Calculations on TiHfSrBaO6 (space group Pmmm) (-2% uniaxial deformation along [001]) with PBE+U yield an energy relative to the unstrained cell of 4.583 meV/atom and a uniaxial stress, positive in tension of -5.369 GPa.
With DFT-PBEsol, we obtain for an isolated sheet of GeSe (-1.5% in-plane biaxial strain) an energy relative to the unstrained cell of 4.819 meV/atom and a mean in-plane stress, positive in tension of -1.212 N/m.
Calculations on Zr3HfO8 (space group P1) (-4.5% equibiaxial strain in (001)) with DFT-PBE yield an energy relative to the unstrained cell of 59.94 meV/atom and a mean in-plane stress, positive in tension of -18.13 GPa.
Calculations on TiZr2SiO8 (space group Cmmm) (-3% uniaxial deformation along [100]) with MACE-MPA-0 (machine-learned potential) yield an energy relative to the unstrained cell of 10.07 meV/atom and a uniaxial stress, positive in tension of -9.581 GPa.
Calculations on ScN (space group P63/mmc) (-1.5% equibiaxial strain in (0001)) with DFT (LDA) yield an energy relative to the unstrained cell of 7.343 meV/atom and a mean in-plane stress, positive in tension of -6.352 GPa.
Calculations on Ga2YLaO6 (space group R32) (+1% uniaxial deformation along [0001]) with DFT-PBEsol yield an energy relative to the unstrained cell of 0.784 meV/atom and a uniaxial stress, positive in tension of 2.433 GPa.
With MACE-MPA-0 (machine-learned potential), we obtain for rutile TiO2 (space group P42/mnm) (+2% uniaxial strain along [001]) an energy relative to the unstrained cell of 4.407 meV/atom and a uniaxial stress, positive in tension of 6.569 GPa.
Calculations on InAu2 (space group Amm2) (-1.5% equibiaxial strain in (001)) with DFT-PBE (remark: doubtful) yield an energy relative to the unstrained cell of 2.665 meV/atom.
With PET-MAD-S 1.6 (machine-learned potential), we obtain for SnSiGe2O8 (space group P2/m) (+2.25% shear strain between [001] and [010]) an energy relative to the unstrained cell of 2.233 meV/atom and a shear stress of 3.313 GPa.
Calculations on Mo2TiHfSi8 (space group Pm) (-1.6% equibiaxial strain in (100)) with SevenNet-l3i5 (machine-learned potential) yield an energy relative to the unstrained cell of 3.410 meV/atom and a mean in-plane stress, positive in tension of -2.284 GPa.
Calculations on SnZnO3 (space group R32) (+1% equibiaxial strain in (0001)) with DFT-PBEsol yield an energy relative to the unstrained cell of 2.117 meV/atom and a mean in-plane stress, positive in tension of 3.191 GPa.
Calculations on GaSe (space group I4/mcm) (-1.2% uniaxial deformation along [110]) with DFT (r2SCAN) yield an energy relative to the unstrained cell of 0.595 meV/atom and a uniaxial stress, positive in tension of -0.559 GPa.